Zr3CoSi3 (space group Pnma, No. 62); DFT-r2SCAN; net spin moment 0.00 μ_B/atom
LiTiTa2N4 (space group P-3m1, No. 164); DFT-r2SCAN; net spin moment 0.03 μ_B/atom
KTiON (space group Pca2_1, No. 29); r2SCANh; net spin moment 0.00 μ_B/atom
Li2CuP (space group P6_3/mmc, No. 194); DFT-HSE06; net spin moment 0.00 μ_B/atom
La3ZnAlSeS6 (space group P2_1, No. 4); r2SCAN+rVV10; net spin moment 0.00 μ_B/atom
Cu15Se8 (space group Pmn2_1, No. 31); DFT-r2SCAN; net spin moment 0.00 μ_B/atom
Co15AuGa16 (space group Fm-3m); DFT-r2SCAN; net spin moment 0.01 μ_B/atom
Sc2Mg2Zr4Nb2Al9 (space group P-6m2, No. 187); DFT-r2SCAN (remark: the magnetic order is undecided); net spin moment 0.11 μ_B/atom
Cs8Ta8Si8PoS39 (space group P1); HSEsol; net spin moment 0.00 μ_B/atom
Ti3H (space group R-3m); DFT-r2SCAN; net spin moment 0.00 μ_B/atom
MgMnW3N5 (space group P6_3mc, No. 186); DFT-r2SCAN; net spin moment 0.00 μ_B/atom
Mn3Rh4PdAgIn3 (space group P4/nmm); DFT-r2SCAN; net spin moment 1.14 μ_B/atom
CdBeTe2 (space group P4_12_12, No. 92); r2SCAN+rVV10; net spin moment 0.00 μ_B/atom
Sr3Ca2As3 (space group P6_3/mcm, No. 193); r2SCAN+rVV10 (remark: the magnetic order is undecided); net spin moment 0.12 μ_B/atom
Zn2In2Al3SbN8 (space group P1, No. 1); r2SCAN+rVV10; net spin moment 0.00 μ_B/atom
Gd8Ti4O19 (space group P-1, No. 2); DFT-r2SCAN (remark: the magnetic order is undecided); net spin moment 0.00 μ_B/atom
InRh(BO3)2 (space group R-3, No. 148); DFT-r2SCAN; net spin moment 0.00 μ_B/atom
FeAsO4·H2O (space group C2/c, No. 15); r2SCAN+U; net spin moment 0.00 μ_B/atom
Ir6InSn2B3 (space group P-62m); DFT-r2SCAN; net spin moment 0.00 μ_B/atom
BaPdCl6 (space group R-3); DFT-r2SCAN; net spin moment 0.00 μ_B/atom
ScHfMo3C5 (space group Pmn2_1, No. 31); DFT-r2SCAN; net spin moment 0.00 μ_B/atom
HfSn2S6 (space group P-31m, No. 162); r2SCAN+rVV10; net spin moment 0.00 μ_B/atom
ZnAl2As2Te (space group Pmn2_1, No. 31); DFT-r2SCAN; net spin moment 0.00 μ_B/atom
TiCrC2 (space group P21/m); DFT-r2SCAN (remark: the magnetic order is undecided); net spin moment 0.00 μ_B/atom